Calculated properties

- zinc blende ZnS, interstitial manganese diffusion, q = +2, unpaired electrons: 5: DFT-HSE06 3D migration energy barrier Em 0.86 eV
- Ga2GeS (space group I-42d), (101) surface, ending in half a plane of Ga over S, Ga and Ge: DFT-r2SCAN shift of the outer Ga atoms toward the vacuum, relative to the slab midplane -0.47 Å
- CrVMo2O6 (space group R3), (10-14) surface, ending in half a plane of O over 2 O and 2 Mo and, on the other side, ending in half a plane of O over 2 O and CrV: r²SCAN+U average surface energy 1.74 J m⁻², half the trace of the mean surface stress tensor (tensile positive) 0.7 N/m
- Ba4AgAuO6 (space group Cmcm), Ag vacancy, in the growth that favours it most: r²SCAN with HSE06 band edges (remark: further charges may be stable) E_form at the VBM (q = 0) 1.39 eV, E_form at the VBM (q = -1) 2.01 eV
- (1 0 1) zirconium dioxide surface (space group P42/nmc, no. 137), terminated by O over O and 2 Zr, from the bulk band edges: DFT-HSE06 ionization potential (IP) 8.19 eV
- 2H-gallium antimonide, gallium vacancy (V_Ga), in the growth that favours it most: r²SCAN+rVV10 with HSE06 band edges formation energy (EF = Eg/2) 1.47 eV
- monoclinic hafnia (space group P21/c, no. 14), oxygen vacancy paired with a carbon-for-oxygen substitution (V_O–C_O): PBE0 (remark: at or just beyond a band edge in HSE06) trap level Et − Ev (−2/−3) 6.24 eV, trap depth Ec − Et (−2/−3) 0.21 eV
- alpha-aluminum oxide, aluminum vacancy paired with a magnesium-for-aluminum substitution (V_Al–Mg_Al): DFT-HSE06 (remark: Mg_Al–v_Al(0) can rearrange into a lower defect; Mg_Al–v_Al can rearrange into a lower defect; the host may rearrange around v_Al(+1); v_Al can rearrange into a lower defect) binding energy Eb (Mg_Al[−1] + V_Al[+1] -> (Mg_Al-V_Al)[0], > 0 is attractive) 0.65 eV
- Zr3O3N2 (space group Cmcm, no. 63), zirconium vacancy (V_Zr), site 4c at 0 0.19 0.25, in the growth that favours it most: r²SCAN with HSE06 band edges formation energy (EF = Eg/2) 6.64 eV
- Ca2InOsO6 (space group P21/c), (010) surface, ending in O over O, from the bulk band edges: DFT-r2SCAN ionization potential (IP) 5.27 eV
- Zn2SeS (space group P3m1, no. 156), zinc vacancy (V_Zn), site 1a at 0 0 0: DFT-HSE06 trap level Et − Ev (+2/0) 0.29 eV, trap depth Ec − Et (+2/0) 2.37 eV, trap level Et − Ev (0/−1) 0.46 eV, trap depth Ec − Et (0/−1) 2.20 eV, trap level Et − Ev (−1/−2) 0.62 eV, trap depth Ec − Et (−1/−2) 2.04 eV
- MgTi2O2(PO4)2 (space group P21/c), (10-1) surface, ending in O over O, O, half a plane of P, O, O and Ti: DFT-r2SCAN surface formation energy 1.29 J m⁻²
- ZrFe0.5Co0.5Si (space group Pnma), random alloy: DFT-r2SCAN average magnitude of the local Zr spin moment (atomic spheres) 0.06 μ_B, average magnitude of the local Fe spin moment (atomic spheres) 2.33 μ_B, average magnitude of the local Co spin moment (atomic spheres) 0.76 μ_B
- Ge0.062Ni0.938O (space group Fm-3m, no. 225), chemically disordered alloy: r²SCAN+U avg. NN spacing (Ni–O) 2.10 Å, avg. NN spacing (Ge–O) 2.24 Å
- platinum disulfide (space group R-3m, no. 166), fluorine-for-sulfur substitution (F_S), in the growth that favours it most: r²SCAN+rVV10 with HSE06 band edges E_form at the VBM (q = +1) 0.20 eV, E_form at the VBM (q = 0) 1.21 eV, E_form at the VBM (q = -1) 2.67 eV, E_form at the VBM (q = -2) 4.63 eV, E_form at the VBM (q = -3) 6.83 eV
- rutile titanium dioxide, interstitial copper diffusion, q = +1: RPA+ on HSE06's orbitals (remark: this method missed its lab check) activation energy for migration along [0 0 1] 0.09 eV